DFT-HSE06 gives LiTl2TiCl6 (P-3m1) an atomic volume of 27 Å^3/atom.

MACE-MPA-0 (machine-learned potential) gives Pt substituting for Pd (next to 2 Al, 7 Pd and 4 Sc) in Sc2Pd5Al (Pbam) (1 in 20) a substitution energy E_sub of -0.4 eV.

DFT-r2SCAN gives PbN3Br (Pnma) a lattice constant a of 7.943 angstrom, a b of 4.264 angstrom and a c of 11.27 angstrom.

DFT-HSE06 gives N substituting for S in Cu3AsS4 (P-43m) (1 in 16) a DOS near E_F (about ±0.4 eV) of 0.244 states/eV per atom.

DFT-HSE06 predicts that In4La2PtLi (Pm) has a calculated E_gap of 0.0 eV.

DFT-r2SCAN predicts that a neutral Na-on-Cd antisite in Na6CdGe2 (C2/m) (36-atom cell, from the pure elements) has an E_form of 0.9 eV.

DFT-HSE06 gives the (110) surface plane of Co2ZnGe (P4/mmm) (slab thickness = 8.0 Å) (remark: doubtful: it includes the strain energy of another functional's geometry) a surface energy of 1.5 J m-2.

SOGGA gives In substituting for Sn in a sheet of SnAt2 (1 in 12) a calculated largest energy gap near the Fermi level of 0.716 eV and a calculated gap between the highest occupied and lowest unoccupied levels of 0.141 eV.

r²SCAN+SOC gives the (11-20) surface plane of BaPdZn2 (R3m) (slab thickness = 4.4 Å) (remark: doubtful: it includes the strain energy of another functional's geometry) a surface energy of 0.7 J m-2.

DFT-r2SCAN predicts that Cl substituting for O (site 3 of 4) in Cu3Nb2O8 (P-1) (6.25% Cl) (remark: not the ground state) has a net spin magnetisation per cell of 5 μB and a highest spin moment of any atom of 0.665 μB.

WC predicts that Bi substituting for Te (next to 3 Hf) in a sheet of Hf2TiSe2Te4 (1 in 12) (remark: doubtful: it includes the strain energy of another functional's geometry) has a substitution energy E_sub of 1.6 eV.

TASK gives the (110) surface plane of YScRuAg (P4mm) (slab thickness = 7.0 Å) a workfunction of 3.2 eV.